## orthorhombic IrSn4 (Ccce)
r2SCAN+SOC results
remark: doubtful
density of states N(E) averaged over approximately E_F ± 0.2 eV: 0.415 states/eV per atom

## (001)-oriented orthorhombic Co2Cu2Ni surface (Immm), thickness t = 6.2 Å
DFT (PBEsol) results
density of states N(E) averaged over approximately E_F ± 0.2 eV: 1.482 states/eV per atom
DOS spin polarization near E_F: -76.39 %
largest atomic spin magnetic moment: 1.869 μ_B

## tetragonal ordered NiS0.5Se0.5 (P4mm), isolated sheet, 5-layer slab
rev-vdW-DF2 results
density of states N(E) averaged over approximately E_F ± 0.2 eV: 1.201 states/eV per atom

## CoF4Mn, (100)-oriented slab, t_film ≈ 10 Å, surface ∥ parent {110}_tet, H replacing the outermost F
DFT (r2SCAN) results
density of states N(E) averaged over approximately E_F ± 0.2 eV: 0.252 states/eV per atom
DOS spin polarization near E_F: -47.81 %
largest atomic spin magnetic moment: 4.236 μ_B

## NbRh, (110) film, about 8 Å thick
rSCAN results
density of states N(E) averaged over approximately E_F ± 0.2 eV: 1.102 states/eV per atom

## CoCu (R-3m), (11-20) surface, 8.6 Å film
DFT (PBE) results
density of states N(E) averaged over approximately E_F ± 0.2 eV: 0.974 states/eV per atom
DOS spin polarization near E_F: -66.05 %
largest atomic spin magnetic moment: 1.776 μ_B

## 1T-Se2Ti, isolated sheet, 1-layer slab
LDA (VWN) results
density of states N(E) averaged over approximately E_F ± 0.2 eV: 0.317 states/eV per atom

## beta-brass (CuZn), (110) facet, thickness t = 10.5 Å
DFT (PBE) results
density of states N(E) averaged over approximately E_F ± 0.2 eV: 0.304 states/eV per atom

## layered LiO2Ti
DFT (PBE) results
density of states N(E) averaged over approximately E_F ± 0.2 eV: 0.404 states/eV per atom
mean Fermi velocity ⟨v_F⟩: 3.785 10⁵ m/s

## (001)-oriented orthorhombic Ba2BiSb2 surface (Immm), thickness t = 10.0 Å
DFT (PBEsol) results
density of states N(E) averaged over approximately E_F ± 0.2 eV: 0.514 states/eV per atom

## (101)-oriented tetragonal As2BaCo2 surface (I4/mmm), thickness t = 11.0 Å
DFT (PBEsol) results
density of states N(E) averaged over approximately E_F ± 0.2 eV: 0.821 states/eV per atom
DOS spin polarization near E_F: -7.23 %

## (010)-oriented orthorhombic ordered Zr1.5Ti0.5N surface (Amm2), thickness t = 11.5 Å
DFT (PBE) results
density of states N(E) averaged over approximately E_F ± 0.2 eV: 0.845 states/eV per atom

## trigonal AgAu3In (P3m1)
DFT (PBEsol) results
remark: doubtful: the k-mesh, or the interpolation on it, may be too coarse
density of states N(E) averaged over approximately E_F ± 0.2 eV: 0.333 states/eV per atom

## (001)-oriented orthorhombic HfN3Zr2 surface (Immm), thickness t = 9.6 Å
DFT (PBEsol) results
density of states N(E) averaged over approximately E_F ± 0.2 eV: 0.366 states/eV per atom

## ZrTa2C3 (P21/m), (100) surface, 16.6 Å film
DFT (PBEsol) results
density of states N(E) averaged over approximately E_F ± 0.2 eV: 0.302 states/eV per atom

## (11-20)-oriented rhombohedral AlCu2Ni surface (R-3m), thickness t = 3.9 Å
DFT (PBEsol) results
density of states N(E) averaged over approximately E_F ± 0.2 eV: 0.889 states/eV per atom

## (001)-oriented C54 Ge2Ti surface (Fddd), thickness t = 6.6 Å
DFT (PBEsol) results
density of states N(E) averaged over approximately E_F ± 0.2 eV: 1.081 states/eV per atom

## (100)-oriented monoclinic ordered TiGe0.5Si1.5 surface (C2), thickness t = 8.4 Å
DFT (r2SCAN) results
density of states N(E) averaged over approximately E_F ± 0.2 eV: 0.416 states/eV per atom

## MnP-type PdSi (Pnma), (001) surface, 6.1 Å film
DFT (PBEsol) results
density of states N(E) averaged over approximately E_F ± 0.2 eV: 0.455 states/eV per atom

## FeB-type HfSi (Pnma), (100) surface, 10.4 Å film
DFT (PBE) results
density of states N(E) averaged over approximately E_F ± 0.2 eV: 0.523 states/eV per atom

## (0001)-oriented hcp Cu surface, thickness t = 10.3 Å
DFT (PBEsol) results
density of states N(E) averaged over approximately E_F ± 0.2 eV: 0.356 states/eV per atom

## (010)-oriented orthorhombic ordered Hf0.5Ti0.5Si surface (Pmc2_1), thickness t = 10.3 Å
DFT (PBE) results
density of states N(E) averaged over approximately E_F ± 0.2 eV: 0.700 states/eV per atom

## NbW (Cmme)
DFT (r2SCAN) results
density of states N(E) averaged over approximately E_F ± 0.2 eV: 0.642 states/eV per atom

## Fe2As (P4/nmm), (001) surface, 11.5 Å film
DFT (LDA) results
density of states N(E) averaged over approximately E_F ± 0.2 eV: 0.842 states/eV per atom
DOS spin polarization near E_F: -51.10 %
largest atomic spin magnetic moment: 2.341 μ_B

## (11-20)-oriented Bh CoPt surface, thickness t = 9.4 Å
DFT (PBE) results
density of states N(E) averaged over approximately E_F ± 0.2 eV: 1.243 states/eV per atom
DOS spin polarization near E_F: -73.33 %
largest atomic spin magnetic moment: 2.038 μ_B

## (11-20)-oriented trigonal PdPtTe2 surface (P-3m1), thickness t = 8.4 Å
DFT (PBE) results
density of states N(E) averaged over approximately E_F ± 0.2 eV: 0.475 states/eV per atom

## (111)-oriented fluorite-type Al2Pt surface (Fm-3m), thickness t = 10.2 Å
DFT (PBEsol) results
density of states N(E) averaged over approximately E_F ± 0.2 eV: 0.419 states/eV per atom

## (11-20)-oriented hexagonal AlCu surface (P-6m2), thickness t = 9.7 Å
DFT (PBEsol) results
density of states N(E) averaged over approximately E_F ± 0.2 eV: 0.293 states/eV per atom

## (100)-oriented orthorhombic Ge2HfPt surface (Pmn2_1), thickness t = 5.8 Å
DFT (PBE) results
remark: doubtful
density of states N(E) averaged over approximately E_F ± 0.2 eV: 0.291 states/eV per atom

## (10-10)-oriented trigonal CN2V3 surface (P-3m1), thickness t = 10.1 Å
DFT (LDA) results
density of states N(E) averaged over approximately E_F ± 0.2 eV: 0.753 states/eV per atom

## CrCoCu (Imm2)
DFT (PBE) results
density of states N(E) averaged over approximately E_F ± 0.2 eV: 0.994 states/eV per atom
mean Fermi velocity ⟨v_F⟩: 2.393 10⁵ m/s

## Al3Ru2, (001)-oriented slab, with a thickness of about 7 Å
DFT (PBE) results
remark: doubtful
density of states N(E) averaged over approximately E_F ± 0.2 eV: 0.198 states/eV per atom